DFT results

We ran r2SCAN on MoIr$_{2}$ [Pnma, No. 62] and found that its interband ε2 (3 eV) is 36 and its interband ε2 (5 eV) is 14. When Ti3NbC2 [R-3m] is calculated with r2SCAN, the field gradient Vzz (Ti) is 0.91 ×10²¹ V/m², the field gradient's asymmetry (Ti) is 0.17, the quadrupole coupling size (Ti) is 5.42 MHz, the highest NQR line (Ti) is 1.16 MHz, the field gradient Vzz (Nb) is -0.22 ×10²¹ V/m² and the field gradient's asymmetry (Nb) is 0.00. When LaCo$_{2}$GeP [I4mm, No. 107] is calculated with r2SCAN, the permittivity at 633 nm (ε1) is 2.7 and the permittivity at 633 nm (ε2) is 13. When Ti$_{2}$Ni$_{2}$Cu$_{2}$InGa [P$\bar{4}$m2, No. 115] is calculated with r2SCAN, the states at the Fermi level is 0.46 per eV per atom. When La$_{4}$Zn$_{3}$ [R$\bar{3}$m, No. 166] is calculated with r2SCAN, the plasma frequency is 3.14 eV, the rms Fermi velocity is 2.99 ×10⁵ m/s, the resistivity times mean free path is 16.5 ×10⁻¹⁶ Ω m², the lowest plasma frequency is 3.09 eV, the highest plasma frequency is 3.16 eV and the resistivity times mean free path along best axis is 15.9 ×10⁻¹⁶ Ω m². We ran r2SCAN on Nb$_{5}$ZnSn$_{3}$ [P6$_{3}$/mcm, No. 193] and found that its volume is 18.5 Å³ per atom. When EuSn [Cmcm, No. 63] is calculated with r2SCAN, the absorption of a small sphere in water (400 to 700 nm) is 11 μm²/μm³ and the absorption of a small sphere in water (700 to 1350 nm) is 6.3 μm²/μm³. When La$_{8}$Ag$_{2}$In [C2/m, No. 12] is calculated with r2SCAN, the nearest neighbours (La–Ag) is 3.16 Å and the nearest neighbours (La–In) is 3.32 Å.